Simulation summary

In experiments on ZrTe5 (Cmcm), the density is 6.102 g/cm³ (X-ray lattice constants). With r2SCAN+D4, we obtain for orthorhombic ZrTe₅ (zirconium pentatelluride) [Cmcm] a density of 5.87 g/cm³, an energy above competing phases of -25 meV/atom and a states at Fermi level of 0.02 per eV per atom.